(0001) Pt₂Ni surface (space group P3̄m1), 12.9 Å slab by EAM (force field) -> surface energy 2.5 J/m2
(100) ordered Cs₀.₅Rb₀.₅O surface (space group Imm2), 8.4 Å slab by DFT-PBE (remark: doubtful: it includes the strain energy of another functional's geometry) -> surface energy 0.3 J/m2
A-type Y2O3 (space group P-3m1), (0001) surface, 11.6 Å film by optB88-vdW (remark: doubtful: it includes the strain energy of another functional's geometry) -> surface energy 1.0 J/m2; vs experimental value: Y2O3 (cubic, Ia-3): mean surface energy = 1.66 J/m² (surface enthalpy)
Al2CS (space group R3m), (11-20) surface, 3.4 Å film by DFT-PBEsol -> surface energy 0.8 J/m2
(100) HfPtSi₂ surface (space group Pmn2₁), 6.2 Å slab by DFT-PBE -> surface energy 1.1 J/m2
(010) TiIrO₄ surface (space group P2₁/c), 7.3 Å slab by DFT-PBEsol -> surface energy 1.7 J/m2
Cu (space group Fm-3m), (111) surface, 16.5 Å film by DFT-PBEsol -> surface energy 1.6 J/m2; vs experimental value: Cu (Fm-3m): mean surface energy = 1.65 J/m² (solid-vapor)
(010) PbSn₃O₈ surface (space group Cmmm), 10.4 Å slab by DFT-PBE -> surface energy 0.8 J/m2
(0001) trigonal Te surface (space group P3₁21), 8.0 Å slab by LAK (remark: doubtful: it includes the strain energy of another functional's geometry) -> surface energy 0.6 J/m2
VO2(B) (space group C2/m), (100) surface, 5.7 Å film by DFT-PBEsol (remark: doubtful: it includes the strain energy of another functional's geometry) -> surface energy 0.5 J/m2
(100) NaYBi surface (space group I4/mmm), 6.7 Å slab by MACE-MPA-0 (machine-learned potential) -> surface energy 0.6 J/m2
(112̄0) ordered In₀.₈Ga₀.₂As₀.₄Sb₀.₆ surface (space group R3m), 4.5 Å slab by DFT-PBE -> surface energy 0.3 J/m2
(110) L10 NiFe surface (space group P4/mmm), 8.9 Å slab by DFT-PBE -> surface energy 2.3 J/m2
(112̄0) ordered Mg₀.₂₅Cd₀.₂₅Zn₀.₅S surface (space group P3m1), 9.8 Å slab by PET-OMAD-S (machine-learned potential) -> surface energy 0.4 J/m2
WGeSi (space group I4mm), (110) surface, 13.8 Å film by rev-vdW-DF2 -> surface energy 2.2 J/m2
(100) FePtPd₂Ni₂ surface (space group C2), 4.3 Å slab by EAM (force field) -> surface energy 1.8 J/m2
(001) TiW₂ surface (space group Fmmm), 13.3 Å slab by SevenNet-l3i5 (machine-learned potential) -> surface energy 3.0 J/m2
(100) Ga₃AsSb₂ surface (space group I4̄m2), 8.4 Å slab by PBE+D4 (remark: doubtful: it includes the strain energy of another functional's geometry) -> surface energy 0.7 J/m2
GaAl2PAs2 (space group P3m1), (11-20) surface, 4.0 Å film by PET-OMat-S (machine-learned potential) -> surface energy 0.6 J/m2
(010) TaTiO₄ surface (space group Cmmm), 6.8 Å slab by vdW-DF-C09 (remark: doubtful: it includes the strain energy of another functional's geometry) -> surface energy 0.9 J/m2
Si2N2O (space group Cmc21), (010) surface, 8.2 Å film by SevenNet-l3i5 (machine-learned potential) -> surface energy 2.1 J/m2
(111) AuCu3-type YSn₃ surface, 5.4 Å slab by DFT-PBEsol -> surface energy 0.6 J/m2
Ga3Sc2AlN6 (space group P31m), (10-10) surface, 14.8 Å film by DFT-PBE (remark: doubtful: it includes the strain energy of another functional's geometry) -> surface energy 1.4 J/m2
(010) Hf₂CN surface (space group Pmmn), 4.6 Å slab by SevenNet-0 (machine-learned potential) -> surface energy 1.4 J/m2